tetragonal Mg-Y-Ag-Au compound Mg2Y2Ag3Au (I4mm) by HSE06 -> formation energy -0.39 eV/atom
rhombohedral silver aluminum sulfide AgAlS2 (R-3m) by HSE06 -> density 4.189 g/cm³, mean distance to the nearest neighbour 2.374 Å, lattice constant a 3.538 Å, lattice constant c 21.83 Å, mean distance from the S site to its 4 nearest neighbours 2.397 Å [observed: AgAlS2 (chalcopyrite, I-42d): density 3.94 g/cm³]
orthorhombic La-Ag-Ga-Al compound LaAgGa2Al (Imm2) by PBEsol -> computed band gap 0.00 eV
triclinic cesium potassium lithium oxide Cs3KLi4O4 (P1) by SevenNet-l3i5 (machine-learned potential) (remark: without LO-TO splitting) -> highest zone-center phonon 880 cm-1
Ba2MgAl2As4 (C2/m) by AM05 (remark: doubtful: it includes the strain energy of another functional's geometry) -> formation energy -0.78 eV/atom
orthorhombic Pt-Au compound PtAu5 (Cmmm), -2.4% biaxial strain parallel to (100) by SevenNet-l3i5 (machine-learned potential) -> volume 17.5 Å³/atom
cubic Sr3GeO5 (P-43m), at a pressure of 5 GPa by HSE06 -> volume 15.8 Å³/atom
trigonal barium iron ruthenium oxide BaFeRuO6 (P312) by MGGAC -> magnetic moment 0.67 μB/atom